Simulation summary

formula & system & method & remark & result \\
\hline
pair of neutral Na and Pd atoms in vacuum & for the lowest-energy unrestricted determinant found & scalar-relativistic PBE0 & unlike r2SCAN's & net number of unpaired spins at a separation of 0.6 Å 3 \\
pair of neutral Mg and Ta atoms in vacuum & for the lowest-energy unrestricted determinant found & scalar-relativistic PBE0 & unlike r2SCAN's & net number of unpaired spins at a separation of 0.3 Å 1; net number of unpaired spins at a separation of 0.6 Å 1 \\
an isolated pair of neutral Cu and Xe atoms & lowest electronic state found, spin-unrestricted & scalar-relativistic r²SCAN & - & net number of unpaired spins at a separation of 0.7 Å 1; net number of unpaired spins at a separation of 0.8 Å 1; net number of unpaired spins at a separation of 0.9 Å 1; net number of unpaired spins at a separation of 1 Å 1; net number of unpaired spins at a separation of 1.1 Å 1; net number of unpaired spins at a separation of 1.2 Å 1 \\
pair of neutral Br and Sr atoms in vacuum & for the lowest-energy unrestricted determinant found & scalar-relativistic PBE0 & unlike r2SCAN's & net number of unpaired spins at a separation of 1.3 Å 1 \\
an isolated pair of neutral Al and Xe atoms & lowest electronic state found, spin-unrestricted & scalar-relativistic ωB97M-V & unlike r2SCAN's & net number of unpaired spins at a separation of 0.45 Å 3 \\
an isolated pair of neutral Ti and Rb atoms & lowest electronic state found, spin-unrestricted & scalar-relativistic MP2 & unlike r2SCAN's & net number of unpaired spins at a separation of 0.8 Å 1 \\
pair of neutral Mo and Ag atoms in vacuum & for the lowest-energy unrestricted determinant found & scalar-relativistic r²SCAN & - & net number of unpaired spins at a separation of 1.3 Å 3; net number of unpaired spins at a separation of 1.4 Å 3; net number of unpaired spins at a separation of 1.5 Å 5; net number of unpaired spins at a separation of 1.6 Å 5; net number of unpaired spins at a separation of 1.8 Å 5; net number of unpaired spins at a separation of 2 Å 5 \\
pair of neutral C and Cd atoms in vacuum & for the lowest-energy unrestricted determinant found & scalar-relativistic MP2 & unlike r2SCAN's & net number of unpaired spins at a separation of 0.15 Å 0.00 \\
an isolated pair of neutral Al and Mo atoms & lowest electronic state found, spin-unrestricted & scalar-relativistic r²SCAN & - & net number of unpaired spins at a separation of 1.2 Å 3; net number of unpaired spins at a separation of 1.3 Å 3; net number of unpaired spins at a separation of 1.4 Å 3; net number of unpaired spins at a separation of 1.5 Å 3; net number of unpaired spins at a separation of 1.6 Å 3; net number of unpaired spins at a separation of 1.8 Å 3 \\
pair of neutral Sc and Te atoms in vacuum & for the lowest-energy unrestricted determinant found & scalar-relativistic r²SCAN & - & net number of unpaired spins at a separation of 0.25 Å 1; net number of unpaired spins at a separation of 0.35 Å 1; net number of unpaired spins at a separation of 0.4 Å 1; net number of unpaired spins at a separation of 0.45 Å 1; net number of unpaired spins at a separation of 0.5 Å 1; net number of unpaired spins at a separation of 0.6 Å 1 \\
pair of neutral Ar and Ru atoms in vacuum & for the lowest-energy unrestricted determinant found & scalar-relativistic ωB97M-V & unlike r2SCAN's & net number of unpaired spins at a separation of 0.4 Å 0.00; net number of unpaired spins at a separation of 1 Å 0.00; net number of unpaired spins at a separation of 2.2 Å 2 \\
pair of neutral Nb and La atoms in vacuum & for the lowest-energy unrestricted determinant found & scalar-relativistic r²SCAN & - & net number of unpaired spins at a separation of 0.8 Å 0.00; net number of unpaired spins at a separation of 0.9 Å 0.00; net number of unpaired spins at a separation of 1 Å 0.00; net number of unpaired spins at a separation of 1.1 Å 0.00; net number of unpaired spins at a separation of 1.2 Å 2; net number of unpaired spins at a separation of 1.3 Å 2 \\
pair of neutral Ge and Br atoms in vacuum & for the lowest-energy unrestricted determinant found & scalar-relativistic r²SCAN & - & net number of unpaired spins at a separation of 2 Å 1 \\
pair of neutral Zr and Te atoms in vacuum & for the lowest-energy unrestricted determinant found & scalar-relativistic r²SCAN & - & net number of unpaired spins at a separation of 1.5 Å 4; net number of unpaired spins at a separation of 1.6 Å 4; net number of unpaired spins at a separation of 1.8 Å 2; net number of unpaired spins at a separation of 2 Å 2; net number of unpaired spins at a separation of 2.2 Å 2; net number of unpaired spins at a separation of 2.4 Å 2 \\
pair of neutral N and Te atoms in vacuum & for the lowest-energy unrestricted determinant found & scalar-relativistic CCSD(T) & unlike r2SCAN's & net number of unpaired spins at a separation of 1 Å 1 \\
pair of neutral H and Li atoms in vacuum & for the lowest-energy unrestricted determinant found & scalar-relativistic r²SCAN & - & net number of unpaired spins at a separation of 0.8 Å 0.00; net number of unpaired spins at a separation of 0.9 Å 0.00; net number of unpaired spins at a separation of 1 Å 0.00; net number of unpaired spins at a separation of 1.1 Å 0.00; net number of unpaired spins at a separation of 1.2 Å 0.00 \\
an isolated pair of neutral Na and Y atoms & lowest electronic state found, spin-unrestricted & scalar-relativistic MP2 & unlike r2SCAN's & net number of unpaired spins at a separation of 0.6 Å 0.00; net number of unpaired spins at a separation of 1 Å 2; net number of unpaired spins at a separation of 1.1 Å 2; net number of unpaired spins at a separation of 1.2 Å 2; net number of unpaired spins at a separation of 1.3 Å 2; net number of unpaired spins at a separation of 3 Å 2 \\
pair of neutral Cl and Rh atoms in vacuum & for the lowest-energy unrestricted determinant found & scalar-relativistic Hartree-Fock & unlike r2SCAN's & net number of unpaired spins at a separation of 0.35 Å 0.00 \\
an isolated pair of neutral C and Se atoms & lowest electronic state found, spin-unrestricted & scalar-relativistic r²SCAN & - & net number of unpaired spins at a separation of 0.125 Å 2; net number of unpaired spins at a separation of 0.15 Å 2; net number of unpaired spins at a separation of 0.2 Å 2; net number of unpaired spins at a separation of 0.25 Å 2; net number of unpaired spins at a separation of 0.3 Å 2; net number of unpaired spins at a separation of 0.35 Å 2 \\
pair of neutral Hf and Re atoms in vacuum & for the lowest-energy unrestricted determinant found & scalar-relativistic r²SCAN & - & net number of unpaired spins at a separation of 1.2 Å 1; net number of unpaired spins at a separation of 1.3 Å 1; net number of unpaired spins at a separation of 1.4 Å 1; net number of unpaired spins at a separation of 1.5 Å 1; net number of unpaired spins at a separation of 1.6 Å 1; net number of unpaired spins at a separation of 1.8 Å 1 \\
pair of neutral Si and W atoms in vacuum & for the lowest-energy unrestricted determinant found & scalar-relativistic Hartree-Fock & unlike r2SCAN's & net number of unpaired spins at a separation of 0.45 Å 2; net number of unpaired spins at a separation of 1.2 Å 4; net number of unpaired spins at a separation of 2 Å 4 \\
pair of neutral Fe and Rb atoms in vacuum & for the lowest-energy unrestricted determinant found & scalar-relativistic MP2 & unlike r2SCAN's & net number of unpaired spins at a separation of 2 Å 1 \\
pair of neutral N and La atoms in vacuum & for the lowest-energy unrestricted determinant found & scalar-relativistic LDA & unlike r2SCAN's & net number of unpaired spins at a separation of 0.25 Å 0.00; net number of unpaired spins at a separation of 0.5 Å 0.00; net number of unpaired spins at a separation of 0.8 Å 0.00 \\
pair of neutral Tl and Bi atoms in vacuum & for the lowest-energy unrestricted determinant found & scalar-relativistic MP2 & unlike r2SCAN's & net number of unpaired spins at a separation of 2.2 Å 0.00 \\